Calculated properties

1. ferroelectric orthorhombic hafnium oxide, F-La pair (F<sub>O</sub>–La<sub>Hf</sub>), charge +1, spin 1/2, on the O site with 3 Hf at a mean 2.10 Å, about C1 symmetry, nucleus: Hf with 7 O at 2.02 to 2.26 Å, 2.1 Å from the atom with the most spin: DFT-HSE06 (remark: a lower, rearranged state exists; the electron may be partly the host's own; the isotropic part lacks core polarization) smallest-magnitude principal value of the ¹⁷⁷Hf hyperfine tensor -23.7 MHz, ¹⁷⁷Hf HFC principal value A<sub>ii</sub> (second largest in magnitude) -25.4 MHz, hafnium-177 hyperfine interaction tensor eigenvalue farthest from zero -27.1 MHz
2. ordered Hf<sub>0.5</sub>Zr<sub>0.5</sub>O<sub>2</sub> [Pc], La-vacancy pair (La<sub>Zr</sub>–v<sub>O</sub>), polar orthorhombic phase, Hf and Zr in alternate (001) planes, charge 0, spin 1/2, on the O site with 1 Hf and 2 Zr at a mean 2.11 Å, about C1 symmetry, nucleus: Hf with 7 O at 2.03 to 2.26 Å, 3.51 Å from the atom with the most spin: DFT-HSE06 (remark: the isotropic part lacks core polarization) smallest-magnitude principal value of the ¹⁷⁷Hf hyperfine tensor 20.8 MHz, ¹⁷⁷Hf HFC principal value A<sub>ii</sub> (second largest in magnitude) 21.5 MHz, hafnium-177 hyperfine interaction tensor eigenvalue farthest from zero 23.2 MHz
3. HfSiO4 [I41/amd], Al on Si's site next to B on Si's site, charge -1, spin 1/2, about Cs symmetry, nucleus: Hf with 8 O at 2.07 to 2.31 Å, 2.31 Å from the atom with the most spin: DFT-HSE06 (remark: the isotropic part lacks core polarization) smallest-magnitude principal value of the ¹⁷⁷Hf hyperfine tensor -10.6 MHz, ¹⁷⁷Hf HFC principal value A<sub>ii</sub> (second largest in magnitude) -10.8 MHz, hafnium-177 hyperfine interaction tensor eigenvalue farthest from zero -12.6 MHz